SiO₂(101) (α-cristobalite, 4.9 single silanols/nm²), band of the O-H stretch of weakly hydrogen-bonded OH bonded to Si (the lower in wavenumber of 2 such; 3 modes per cell) at the reacting site before the step O-H* + Si(nPr)(OMe)3 → O-Si(nPr)(OMe)2* + MeOH, supercell cross-section 1.6 nm²
functional: rev-vdW-DF2
remark: such values missed their lab check in r2SCAN+rVV10
harmonic wavenumber (intensity-weighted mean): 3538 cm-1

polar orthorhombic (Pca21) HfO2 with Al on 6.25% of the cation sites and W on 3.12% of the cation sites, stress-free, one quasi-random Hf29Al2WO64 cell, single domain, axis 1 the long one and 3 along the polarization as counted from fluorite
functional: DFT-HSE06
remark: not checked against measurements
piezoelectric constant e33: -2.03 C/m²
piezoelectric constant e31: -3.47 C/m²
piezoelectric constant e32: -1.84 C/m²
piezoelectric constant e15: -0.70 C/m²
piezoelectric constant e24: 0.50 C/m²